Simulation summary

r²SCAN gives tetragonal Pd8Os in I4/mmm, #139 a crystal density of 12.94 g/cc, a mean nearest-neighbour (NN) spacing of 2.715 Å, a lattice parameter a of 8.269 Å, a length of lattice vector c of 3.909 Å and a mean Os-site bond distance (CN = 12) of 2.731 Å. r²SCAN+D3(BJ) gives triclinic C22H24O4 in P-1, #2 a crystal density of 1.292 g/cc, a mean nearest-neighbour (NN) spacing of 1.173 Å, a lattice parameter a of 5.900 Å, a unit-cell edge length b of 10.20 Å, a length of lattice vector c of 15.15 Å and a mean O-site bond distance (CN = 2) of 1.379 Å.